DFT results

[r2SCAN] K3CuGeSi3 [Pmn21], neutral v_Cu defect: change in net spin moment caused by a single vacancy = 0.00 μ_B
[r2SCAN+rVV10] Zn26SnTe27 [P3m1]: cell volume per atom = 28.5 Å³/atom
[r2SCAN] ZrGa2Al(10-11) slab [P-3m1]: E_vac − EF = 4.12 eV
[r2SCAN+rVV10] Cs3ThRu4Si2P2 [P4/nmm]: mass per unit volume = 4.68 g/cm3, energy relative to competing phases = 12 meV/atom, E_coh per atom = 5.08 eV/atom, DOS at EF = 0.50 per eV per atom
[r2SCAN] Mn2Co3IrSi2 [Pn-3m]: mass per unit volume = 9.50 g/cm3, energy relative to competing phases = 33 meV/atom, E_coh per atom = 5.13 eV/atom, DOS at EF = 0.30 per eV per atom
[r2SCAN] TlTaF8 [P-1]: calculated smallest valence-to-conduction band separation at the same k-point = 3.22 eV, calculated E_gap with SO coupling = 3.18 eV
[r2SCAN] La2MgSiO6(10-14) slab [R-3]: E_surf = 1.29 J/m^2
[r2SCAN] Na2Zr7N10 [C2/m], (001) surface: E_surf = 1.03 J/m^2